Relaxed structures from a DFT study of the reaction Mo(CH2CHCH2)Cp(CO)2* → Mo(CH2CHCH2)(CO)2* + (Cp)* on Mo(321) precovered with 10.8 O per nm²

They can include metastable forms and reference structures, such as a clean host or a free molecule. Learned potentials proposed many of the starting structures, and made any amorphous part.

A slab (Mo99O18), relaxed in rev-vdW-DF2 with the first 45 atoms held:
117
Lattice="13.6343 0 0 -5.9991 12.2436 0 0 0 25" pbc="T T F"
Mo 0 0 6
Mo 2.363 1.36 6
Mo 4.727 2.721 6
Mo 7.09 4.081 6
Mo 9.453 5.442 6
Mo -1.818 6.802 6
Mo 0.545 8.162 6
Mo 2.909 9.523 6
Mo 5.272 10.883 6
Mo 9.271 0.291 6.841
Mo 11.635 1.652 6.841
Mo 0.364 3.012 6.841
Mo 2.727 4.373 6.841
Mo 5.09 5.733 6.841
Mo 7.453 7.093 6.841
Mo -3.818 8.454 6.841
Mo -1.454 9.814 6.841
Mo 0.909 11.175 6.841
Mo 4.908 0.583 7.683
Mo 7.272 1.943 7.683
Mo 9.635 3.304 7.683
Mo -1.636 4.664 7.683
Mo 0.727 6.025 7.683
Mo 3.09 7.385 7.683
Mo 5.454 8.745 7.683
Mo 7.817 10.106 7.683
Mo -3.454 11.466 7.683
Mo 0.545 0.875 8.525
Mo 2.909 2.235 8.525
Mo 5.272 3.595 8.525
Mo 7.635 4.956 8.525
Mo 9.998 6.316 8.525
Mo -1.272 7.677 8.525
Mo 1.091 9.037 8.525
Mo 3.454 10.397 8.525
Mo 5.817 11.758 8.525
Mo 9.817 1.166 9.366
Mo 12.18 2.526 9.366
Mo 0.909 3.887 9.366
Mo 3.272 5.247 9.366
Mo 5.636 6.608 9.366
Mo 7.999 7.968 9.366
Mo -3.272 9.328 9.366
Mo -0.909 10.689 9.366
Mo 1.454 12.049 9.366
Mo 3.086 0.113 10.186
Mo 5.465 1.477 10.219
Mo 7.847 2.825 10.198
Mo 10.182 4.182 10.226
Mo -1.096 5.54 10.215
Mo 1.245 6.894 10.215
Mo 3.624 8.247 10.193
Mo 5.984 9.626 10.18
Mo -5.288 10.994 10.178
Mo 12.356 0.401 11.04
Mo -3.07 7.208 11.041
Mo 1.093 1.785 11.071
Mo 3.474 3.138 11.087
Mo 5.87 4.492 11.068
Mo 8.219 5.832 11.061
Mo -0.719 8.545 11.073
Mo 1.624 9.911 11.061
Mo 3.985 11.27 11.053
Mo 7.983 0.665 11.937
Mo 10.353 2.016 11.941
Mo -0.93 3.391 11.912
Mo 3.788 6.137 11.896
Mo 6.153 7.503 11.887
Mo 8.499 8.842 11.884
Mo -2.777 10.205 11.874
Mo -0.408 11.518 11.925
Mo 1.418 4.792 11.957
Mo 3.691 0.953 12.714
Mo 6.084 2.317 12.678
Mo 10.799 5.034 12.748
Mo 4.175 9.182 12.711
Mo 6.571 10.549 12.717
Mo -4.717 11.917 12.691
Mo 8.408 3.7 12.835
Mo -0.6 6.437 12.811
Mo 1.857 7.809 12.757
Mo 8.693 6.719 13.433
Mo 4.043 3.948 13.546
Mo 6.327 5.434 13.479
Mo -2.724 8.114 13.513
Mo 12.775 1.232 13.603
Mo 1.528 2.687 13.615
Mo 2 10.773 13.624
Mo 4.421 12.112 13.598
Mo -0.418 9.368 13.667
O 2.365 0.585 14.204
O 4.775 1.959 14.203
O 2.811 8.943 14.197
O 7.616 11.565 14.216
Mo 4.27 6.843 14.336
O 0.508 7.436 14.253
Mo 8.911 9.59 14.329
O 5.294 10.048 14.256
Mo 6.466 8.394 14.445
Mo 5.814 0.04 14.536
Mo 1.727 5.555 14.539
Mo -2.538 11.031 14.491
Mo 8.168 1.316 14.616
Mo -0.645 4.096 14.552
Mo 10.621 2.723 14.746
O 8.7 3.229 14.797
O 0.16 2.313 15.014
O 2.634 3.806 14.967
O 0.58 10.493 15.047
O 3.038 11.85 15.039
O 11.392 0.954 15.06
O 3.072 6.418 15.694
O 7.783 8.744 15.733
O 0.284 5.199 15.775
O 6.854 1.11 15.877
O -1.588 11.7 15.896
O 11.584 3.674 15.956
